RbLiSe2O7 (space group P-1); DFT (r2SCAN); r2SCAN electronic dielectric constant: 2.56
Cu2ZnGeS4 (copper zinc germanium sulfide) (space group Pc); DFT (r2SCAN); r2SCAN electronic dielectric constant: 7.83; vs measured: Cu2ZnGeS4 (phase not stated): electronic permittivity = 6.3 (Sellmeier extrapolation to infinite wavelength, spectroscopic ellipsometry)
Mg3HgTe4 (space group R3m); DFT (r2SCAN); r2SCAN electronic dielectric constant: 6.43
ZnBeSi2N4 (space group Pc); DFT (r2SCAN); r2SCAN electronic dielectric constant: 4.56
InAlP2 (space group P-4m2); DFT (r2SCAN); r2SCAN electronic dielectric constant: 8.34
RbCu2I3 (space group Pnma); DFT (r2SCAN); r2SCAN electronic dielectric constant: 3.96
Ba16Sn7CS32 (space group P1); DFT (r2SCAN); r2SCAN electronic dielectric constant: 4.98
HgCdSeS (space group R3m); DFT (r2SCAN); r2SCAN electronic dielectric constant: 9.38
Ga10Ge2O19 (space group Pm); DFT (r2SCAN); r2SCAN electronic dielectric constant: 3.27
TlCu2TaS4 (space group Ama2); DFT (r2SCAN); r2SCAN electronic dielectric constant: 6.01
NaInSn2 (space group P212121); DFT (r2SCAN); r2SCAN electronic dielectric constant: 21.08
defect chalcopyrite mercury thiogallate; DFT (r2SCAN); r2SCAN electronic dielectric constant: 6.13
Sr2ScGaO5 (space group Ima2); DFT (r2SCAN); r2SCAN electronic dielectric constant: 3.65
NbVO5 (space group P4/nmm); DFT (r2SCAN); r2SCAN electronic dielectric constant: 5.00
ordered Bi2Te2.5S0.5 (space group R-3m); DFT (r2SCAN); r2SCAN electronic dielectric constant: 20.97
LiYW2O8 (lithium yttrium tungstate) (space group P2/c); DFT (r2SCAN); r2SCAN electronic dielectric constant: 4.03
Bi3ScO6 (space group R-3); DFT (r2SCAN); r2SCAN electronic dielectric constant: 5.44
SrSn3S4 (space group Pm); DFT (r2SCAN); r2SCAN electronic dielectric constant: 10.96
CdZn4O5 (space group I-4m2); DFT (r2SCAN); r2SCAN electronic dielectric constant: 5.17
AgZnGaTe3 (space group C2221); DFT (r2SCAN); r2SCAN electronic dielectric constant: 9.25
Li2CdCl4 (space group Imma); DFT (r2SCAN); r2SCAN electronic dielectric constant: 2.91
ErPaO4 (space group P4/mmm); DFT (r2SCAN); r2SCAN electronic dielectric constant: 4.99
HgGa4Sb4Te (space group R3m); DFT (r2SCAN); r2SCAN electronic dielectric constant: 15.82
Mg2HgSe3 (space group Cc); DFT (r2SCAN); r2SCAN electronic dielectric constant: 5.62